crystal & space group & case & method & result \\
\hline
N5 Sc3 Y2 & C2/m & O$_{N}$ center (next to 3 Sc and 3 Y), 1/15 substitution & RPBE & calculated HOMO-LUMO gap 0.000 eV \\
As1 In4 P3 & Amm2 & - & LDA & calculated HOMO-LUMO gap 0.171 eV \\
Ge2 Si1 Sn1 & P1 & V$_{Si}^{0}$ center (site 2 of 3), 24-site supercell & r2SCAN & calculated HOMO-LUMO gap 0.000 eV \\
Mo1 O12 W3 & P4mm & - & revPBE & calculated HOMO-LUMO gap 0.016 eV \\
Be5 O4 S1 & R3m & As$_{S}$ center, 1/4 substitution & vdW-DF2 & calculated HOMO-LUMO gap 0.000 eV \\
8H-SiC & P6$_{3}$mc & P$_{C}$ center (site 2 of 4), doped with 12.5% phosphorus & r2SCAN & calculated HOMO-LUMO gap 0.000 eV \\
IrSi & P213 & Pd substituting for Ir, 1 in 16 & LDA & calculated HOMO-LUMO gap 0.000 eV \\
SiO2 & C2 & As substituting for O (site 3 of 5), 1 in 16 & PBE0 & calculated HOMO-LUMO gap 3.230 eV; total spin moment per cell 1 μB; maximum local spin moment 0.413 μB \\
Hg4 Mg1 S5 & I$\bar{4}$m2 & P$_{S}$ center (site 2 of 3), doped with 20% phosphorus & LDA & calculated HOMO-LUMO gap 0.000 eV \\
Se & P3$_{1}$21 & Sb$_{Se}$ center, 1-in-27 doping, with -1% equibiaxial strain parallel to (0001) & r2SCAN & calculated HOMO-LUMO gap 0.000 eV \\
Al6 N8 Si1 Zn1 & Pm & V$_{Al}^{0}$ center (site 1 of 4), 32-site supercell & r2SCAN0 & calculated HOMO-LUMO gap 2.232 eV; total spin moment per cell 3 μB; maximum local spin moment 0.607 μB \\
Ga4PN3 & P-43m & Se substituting for N, 1 in 12 & LDA & calculated HOMO-LUMO gap 0.000 eV \\
spinel Sn3N4 & Fd-3m & - & PBEsol & calculated HOMO-LUMO gap 0.189 eV \\
Cd1 Hg2 Te4 Zn1 & I$\bar{4}$ & Ga$_{Cd}$ center, 1/4 substitution & rev-vdW-DF2 & calculated HOMO-LUMO gap 0.000 eV \\
In4Ga4SSe7 & Pm & Pb substituting for Ga (site 2 of 4), 12.5% Pb & LDA & calculated HOMO-LUMO gap 0.000 eV \\
Cd1 P2 & Pna2$_{1}$ & P$_{i}^{0}$ center, 24-site supercell & AM05 & calculated HOMO-LUMO gap 0.000 eV \\